SrHgAs (space group P6̄m2)
functional: TM
density of states within about 0.2 eV of the Fermi level: 0.659 states/eV per atom
mean Fermi velocity: 4.792 10⁵ m/s

ZrNb₂WC₄ (space group C2/m)
functional: SevenNet-l3i5 (machine-learned potential)
volume: 11.6 Å³/atom

Ag₂Au₆GaSb (space group C2)
functional: OFR2
density of states within about 0.2 eV of the Fermi level: 0.287 states/eV per atom

TiCo₂ (space group Cmmm)
functional: DFT-r2SCAN
remark: doubtful: it includes the strain energy of another functional's geometry
energy of formation: -0.19 eV/atom